Computed values

* CrMnO8Sb2 (Cmmm), (010)-oriented surface, 9.9 Å thick film: r2SCAN+rVV10 (remark: not the ground state) CBM depth below vacuum 6.11 eV
* Hf3Lu4O12 (P-1), (100)-oriented surface, 12.0 Å thick film: PBEsol CBM depth below vacuum 2.02 eV
* GeO (germanous oxide), 2D form: PBEsol CBM depth below vacuum 3.04 eV
* InGa2Al2N5 (I4mm), (110) surface, 4.3 Å film: PBEsol CBM depth below vacuum 3.76 eV
* Ag2BeS4Sn (I-4), (100)-oriented surface, 8.4 Å thick film: HSE06 CBM depth below vacuum 3.42 eV
* Ge2HfO8Sn (Imm2), (100)-oriented surface, 9.8 Å thick film: SG4 CBM depth below vacuum 5.78 eV
* K2HgCl4 (C2/m), (001) surface, 20.6 Å film: SCAN+rVV10 CBM depth below vacuum 3.18 eV
* BaCuBiSe3 (P21/m), (010) surface, 6.2 Å film: r2SCAN+SOC CBM depth below vacuum 3.72 eV